Simulation summary

A neutral vacancy on the Ge sublattice (V(Ge)) (site 1 of 5) in trigonal Sn2Ge5Si [P3m1] ((0001)-oriented, in-plane biaxial strain of -2.4%, supercell size 32 atoms) was studied in PBE, where its calculated E_LUMO − E_HOMO equals 0.000 eV.

A neutral vacancy on the Sn sublattice (V(Sn)) (site 1 of 3) in monoclinic Sn3Ge2SiN8 [Pm] (simulation box of 28 atoms) was studied in PBE, where its calculated E_LUMO − E_HOMO equals 0.016 eV.

Within HSE06, a neutral Sn vacancy in SnGeO4 [Cmmm] (24-atom cell) is found to have a calculated E_LUMO − E_HOMO of 0.000 eV, a M_tot per cell of 4 μ_B and a largest atomic spin magnetic moment of 0.523 μ_B.

A neutral Ga vacancy (site 2 of 2) in InGaAs2 [R3m] (32-atom cell) was studied in PW91, where its calculated E_LUMO − E_HOMO equals 0.000 eV.

I substituting for Se (site 1 of 3) in a sheet of As2Se3 (16.7% I) was studied in HSEsol, where its calculated E_LUMO − E_HOMO equals 0.216 eV and its largest atomic spin magnetic moment equals 0.358 μ_B.

Within vdW-DF2, a neutral Ge interstitial in SnGeSSe3 [P3m1] (24-atom cell) is found to have a calculated E_LUMO − E_HOMO of 0.000 eV.

Within LDA, a neutral Se antisite on the W site (Se(W)) (next to 6 Se) in hexagonal WSeS [P-6m2] (simulation box of 24 atoms) is found to have a calculated E_LUMO − E_HOMO of 0.000 eV.

Within PBEsol0, a neutral Al antisite on the Cu site (Al(Cu)) (4-fold site) in monoclinic Cu3In2AlO6 [C2/m] (simulation box of 36 atoms) is found to have a calculated E_LUMO − E_HOMO of 1.250 eV.